Calculated properties

We ran G0W0@r2SCAN on AgGaSnSe4 in I-4 and found that its lowest direct r2SCAN+G0W0 bandgap is 1.98 eV and its offset of the smallest direct gap above the band gap in G0W0 starting from r2SCAN is 0.00 eV.

When Ca3Ga5 in No. 63 is calculated with r2SCAN, the formation energy is -0.59 eV/atom.

When AlSiTe3 in P-31m is calculated with r2SCAN+rVV10, the formation energy is -0.33 eV/atom.

When Li2BaMg2Ge2 in No. 166 is calculated with r2SCAN, the D_calc is 3.59 g cm⁻³, the energy above the convex hull of competing phases is -15 meV atom⁻¹, the atomisation energy per atom is 2.85 eV/atom and the density of states at the Fermi level is 0.05 per eV per atom.